DFT results

* ScNiCu2 [I4/mmm]: r²SCAN (remark: metallic, and in good metals electrons carry most of the heat) ratio of bulk to shear moduli (K/G) 3.80, longitudinal speed of sound 4.99 km s⁻¹, shear wave velocity 2.20 km s⁻¹, average sound velocity 2.49 km s⁻¹, Debye temperature θ_D 313 K, amorphous limit of the lattice thermal conductivity 0.94 W/mK
* Na2PdSe2 [Cmc21]: r²SCAN ratio of bulk to shear moduli (K/G) 2.47, longitudinal speed of sound 3.49 km s⁻¹, shear wave velocity 1.79 km s⁻¹, average sound velocity 2.00 km s⁻¹, Debye temperature θ_D 211 K, amorphous limit of the lattice thermal conductivity 0.49 W/mK
* Ti5VRh6 [Immm]: r²SCAN (remark: metallic, and in good metals electrons carry most of the heat) ratio of bulk to shear moduli (K/G) 2.59, longitudinal speed of sound 6.00 km s⁻¹, shear wave velocity 3.03 km s⁻¹, average sound velocity 3.39 km s⁻¹, Debye temperature θ_D 414 K, amorphous limit of the lattice thermal conductivity 1.1 W/mK
* Sc3TaO7 [Cmcm]: r²SCAN ratio of bulk to shear moduli (K/G) 1.88, longitudinal speed of sound 7.53 km s⁻¹, shear wave velocity 4.20 km s⁻¹, average sound velocity 4.68 km s⁻¹, Debye temperature θ_D 618 K, amorphous limit of the lattice thermal conductivity 1.7 W/mK
* Sc2Hf2Ag [I4/mmm]: r²SCAN (remark: metallic, and in good metals electrons carry most of the heat) ratio of bulk to shear moduli (K/G) 1.82, longitudinal speed of sound 4.12 km s⁻¹, shear wave velocity 2.32 km s⁻¹, average sound velocity 2.58 km s⁻¹, Debye temperature θ_D 275 K, amorphous limit of the lattice thermal conductivity 0.62 W/mK
* SrRh2P2 [P3221]: r²SCAN ratio of bulk to shear moduli (K/G) 2.25, longitudinal speed of sound 5.55 km s⁻¹, shear wave velocity 2.93 km s⁻¹, average sound velocity 3.28 km s⁻¹, Debye temperature θ_D 370 K, amorphous limit of the lattice thermal conductivity 0.91 W/mK
* C14H9Cl2N [P-1]: r2SCAN+rVV10 ratio of bulk to shear moduli (K/G) 2.80, longitudinal speed of sound 3.36 km s⁻¹, shear wave velocity 1.65 km s⁻¹, average sound velocity 1.86 km s⁻¹, Debye temperature θ_D 252 K, amorphous limit of the lattice thermal conductivity 0.77 W/mK
* CoMnS3 [P-1]: r²SCAN ratio of bulk to shear moduli (K/G) 1.67, longitudinal speed of sound 4.95 km s⁻¹, shear wave velocity 2.85 km s⁻¹, average sound velocity 3.17 km s⁻¹, Debye temperature θ_D 371 K, amorphous limit of the lattice thermal conductivity 0.92 W/mK
* ZnRh2Se4 [Fd-3m]: r²SCAN ratio of bulk to shear moduli (K/G) 2.42, longitudinal speed of sound 4.65 km s⁻¹, shear wave velocity 2.40 km s⁻¹, average sound velocity 2.69 km s⁻¹, Debye temperature θ_D 293 K, amorphous limit of the lattice thermal conductivity 0.70 W/mK
* Zr6CuSb2 [P-62m]: r²SCAN (remark: metallic, and in good metals electrons carry most of the heat) ratio of bulk to shear moduli (K/G) 1.78, longitudinal speed of sound 5.34 km s⁻¹, shear wave velocity 3.03 km s⁻¹, average sound velocity 3.37 km s⁻¹, Debye temperature θ_D 360 K, amorphous limit of the lattice thermal conductivity 0.82 W/mK
* Mg3Rh2Ga4 [C2/m]: r²SCAN (remark: metallic, and in good metals electrons carry most of the heat) ratio of bulk to shear moduli (K/G) 2.28, longitudinal speed of sound 5.03 km s⁻¹, shear wave velocity 2.65 km s⁻¹, average sound velocity 2.96 km s⁻¹, Debye temperature θ_D 347 K, amorphous limit of the lattice thermal conductivity 0.89 W/mK
* ScMoO2 [C2/c]: r2SCAN+U ratio of bulk to shear moduli (K/G) 2.20, longitudinal speed of sound 6.65 km s⁻¹, shear wave velocity 3.54 km s⁻¹, average sound velocity 3.95 km s⁻¹, Debye temperature θ_D 489 K, amorphous limit of the lattice thermal conductivity 1.3 W/mK
* Sr3CrSbO7 [I4mm]: r2SCAN+U ratio of bulk to shear moduli (K/G) 1.61, longitudinal speed of sound 6.52 km s⁻¹, shear wave velocity 3.80 km s⁻¹, average sound velocity 4.22 km s⁻¹, Debye temperature θ_D 528 K, amorphous limit of the lattice thermal conductivity 1.4 W/mK
* Ba2SiS4 [Ama2]: r2SCAN+rVV10 ratio of bulk to shear moduli (K/G) 2.21, longitudinal speed of sound 4.03 km s⁻¹, shear wave velocity 2.14 km s⁻¹, average sound velocity 2.39 km s⁻¹, Debye temperature θ_D 235 K, amorphous limit of the lattice thermal conductivity 0.50 W/mK
* MgZnV2O6 [Cm]: r2SCAN+U ratio of bulk to shear moduli (K/G) 2.92, longitudinal speed of sound 6.37 km s⁻¹, shear wave velocity 3.09 km s⁻¹, average sound velocity 3.47 km s⁻¹, Debye temperature θ_D 438 K, amorphous limit of the lattice thermal conductivity 1.3 W/mK
* Gd4Ni13C4 [Cmmm]: r²SCAN (remark: metallic, and in good metals electrons carry most of the heat) ratio of bulk to shear moduli (K/G) 2.54, longitudinal speed of sound 5.36 km s⁻¹, shear wave velocity 2.73 km s⁻¹, average sound velocity 3.05 km s⁻¹, Debye temperature θ_D 388 K, amorphous limit of the lattice thermal conductivity 1.1 W/mK